At the r²SCAN+rVV10 level, the ligand transfer F* + Ga(CH3)3 → CH3* + GaF(CH3)2, which hands CH3 to a top Li atom (originally bonded to 5 F) on LiF(100) (1.18 nm² cell) (remark: not checked against measurements; the ligand ends on another atom) shows a reaction energy (from the separated reactants to the separated products) of 2.24 eV. At the r²SCAN+rVV10 level, polar orthorhombic (Pca21) HfO2 with Sc on 12.5% of the cation sites and W on 6.25% of the cation sites (stress-free, one quasi-random Hf26Sc4W2O64 cell) shows a mean Bader charge of Sc of 2.14 e, a mean Bader charge of Hf of 2.73 e, a mean Bader charge of W of 3.13 e and a mean Bader charge of O of -1.34 e.